HSE predicts that In2AlGaPAs3 in Cm, no. 8 has a crystal density of 4.857 g/cm³, a mean NN distance of 2.468 angstrom, a lattice parameter a of 8.229 angstrom, a b-axis lattice constant of 8.254 angstrom, a lattice constant c of 7.159 angstrom and an angle between the a and c axes of the conventional cell of 125.1 degrees.
AM05 gives scandium gallium oxide (Sc3GaO) in Pmmm, no. 47 a calculated band-gap energy of 0.00 eV.